compound & symmetry & case & theory & remark & result \\
\hline
wurtzite AlN & P63mc & O on N's site next to Sc on Al's site, in its lowest form at each charge & hybrid DFT (HSE06) & not checked against measurements & ε(0/−) − E$_{v}$ 5.14 eV; pressure coefficient of the (0/-1) transition level relative to the valence band maximum 30 meV/GPa; d[E$_{C}$ − ε(0/-1)]/dP 13 meV/GPa \\
hafnium zirconate & Pc & antimony incorporated on the hafnium sublattice (SbHf), net spin 1 μB at charge -4 and 0 μB at charge -5 & hybrid DFT (HSE06) & one charge is never the lowest (negative U); the same atoms are lower as another defect; an unsure charge correction & ε(4−/5−) − E$_{v}$ 4.85 eV; E$_{c}$ − ε(4−/5−) 0.77 eV \\
monoclinic hafnium(IV) oxide & - & pair made of tungsten incorporated on the hafnium sublattice and a vacancy on the oxygen sublattice (WHf–VO), on the O site with 4 Hf neighbours at a mean 2.20 Å, net spin 1 μB at charge +1 and 2 μB at charge 0 & hybrid DFT (HSE06) & - & ε(+/0) − E$_{v}$ 3.75 eV; E$_{c}$ − ε(+/0) 1.97 eV \\
Bi on Mo's site in free-standing monolayer 2H-MoTe2 & - & - & rev-vdW-DF2 & such values missed their lab check & ε(+/0) − E$_{v}$ 0.00 eV; E$_{c}$ − ε(+/0) 1.11 eV; defect level ε(+1/0) with respect to the vacuum level -5.08 eV; ε(0/−) − E$_{v}$ 0.61 eV; E$_{c}$ − ε(0/−) 0.50 eV; defect level ε(0/-1) with respect to the vacuum level -4.47 eV \\
elemental silicon & - & pair made of a selenium substitutional and a tellurium substitutional (SeSi–TeSi), net spin 0 μB at charge +2 and 1 μB at charge +1 & HISS & this method missed its lab check & ε(2+/+) − E$_{v}$ 1.04 eV; E$_{c}$ − ε(2+/+) 0.38 eV \\
cubic yttrium sesquioxide & - & pair made of calcium incorporated on the yttrium sublattice and hafnium incorporated on the yttrium sublattice (CaY–HfY), in its lowest form at each charge & DD-r2SCAN & not checked against measurements & ε(0/−) − E$_{v}$ 6.17 eV; pressure coefficient of the (0/-1) transition level relative to the valence band maximum 20 meV/GPa; d[E$_{C}$ − ε(0/-1)]/dP 9 meV/GPa \\
HfSiO4 & I41/amd & W on Hf's site & r2SCAN with HSE06 band edges & spin-orbit coupling matters here, and is left out; less sure for a partly filled d or f shell; an unsure finite-size correction; the host's gap may be too narrow & ε(−/4−) − E$_{v}$ 6.45 eV; E$_{c}$ − ε(−/4−) 0.79 eV \\
Dy2O3 & Ia-3 & Pt on Dy's site, on the 24d site with 6 O neighbours at a mean 2.28 Å & G0W0@r2SCAN + r2SCAN relaxation energies & spin-orbit coupling matters here, and is left out; less sure for a partly filled d or f shell; a charge may not be stable; the host's gap may be too narrow; not converged with the cell's size; not checked against measurements & ε(+/0) − E$_{v}$ 2.62 eV; ε(0/−) − E$_{v}$ 2.64 eV \\
rock-salt PbSe & Fm-3m & I on Se's site & HSE06 + a hydrogenic model with r2SCAN's band mass & spin-orbit coupling matters here, and is left out; this method missed its lab check & ε(+/0) − E$_{v}$ 0.72 eV; E$_{c}$ − ε(+/0) 0.00 eV \\
1T-hafnium(IV) sulfide & P$\bar{3}$m1 & gold interstitial (Au$_{\mathrm{i}}$) & hybrid DFT (HSE06) & a lower state may be missing; spin-orbit coupling matters here, and is left out; less sure for a partly filled d or f shell; a charge may not be stable; this method missed its lab check & ε(2+/+) − E$_{v}$ 0.45 eV; E$_{c}$ − ε(2+/+) 1.41 eV \\
Ge4Se3S & P-1 & interstitial W, an ordered alloy & G0W0@r2SCAN + r2SCAN+rVV10 relaxation energies & a lower state may be missing; spin-orbit coupling matters here, and is left out; less sure for a partly filled d or f shell; not converged with the cell's size; not checked against measurements & ε(0/2−) − E$_{v}$ 1.15 eV \\
zinc monoxide & - & pair made of silver incorporated on the zinc sublattice and silicon incorporated on the zinc sublattice (AgZn–SiZn), in its lowest form at each charge & DFT (r2SCAN) & one charge would lose its carrier to a band; not checked against measurements & ε(2+/+) − E$_{v}$ -0.20 eV; pressure coefficient of the (+2/+1) transition level relative to the valence band maximum -11 meV/GPa; d[E$_{C}$ − ε(+2/+1)]/dP 21 meV/GPa \\
4H-carborundum & - & pair made of antisite silicon on the carbon sublattice and the fluorine interstitial (Si$_{\mathrm{C}}$–F$_{\mathrm{i}}$), on the quasi-cubic site of C, net spin 1 μB at charge +2 and 0 μB at charge +1, in a metastable form at charge +1 & DD-r2SCAN & one charge is never the lowest (negative U) & ε(2+/+) − E$_{v}$ 0.45 eV; E$_{c}$ − ε(2+/+) 3.06 eV \\